DFT results

ωB97X-D3(BJ) gives the exit-channel complex of the gas-phase InF3 + Ga(CH3)3 → In(CH3)F2 + Ga(CH3)2F ligand exchange (singlet state) a d(In–F) for the bond broken by the reaction of 2.11 Å, a Mayer bond order of the In–F bond broken in the reaction of 0.39, a d(Ga–C) for the bond broken by the reaction of 4.76 Å, a Mayer bond order of the Ga–C bond broken in the reaction of 0.00, an indium–carbon distance for the bond that the reaction forms of 2.11 Å and a Mayer bond index of the In-C bond that the reaction creates of 1.12.